Calculated properties

| Compound | Symmetry | Case | Method | Remark | Energy of substitution [eV] |
|---|---|---|---|---|---|
| hexagonal ReB2 | P63/mmc | S substituting for B, 1 in 16 | r2SCAN meta-GGA | - | 3.20 |
| ordered AlAs0.8Sb0.2 | R3m | Hg_Al center (site 1 of 5), 1-in-20 replacement | PET-OMat-S (machine-learned potential) | - | 1.35 |
| ordered Si0.5Ge0.375Sn0.125 | P3m1 | Sb_Si center (next to 4 Si), 1-in-16 replacement | revPBE | doubtful: it includes the strain energy of another functional's geometry | 0.61 |
| B2 RuZr | - | W_Zr center, 1-in-16 replacement | BLYP | doubtful: it includes the strain energy of another functional's geometry | 2.22 |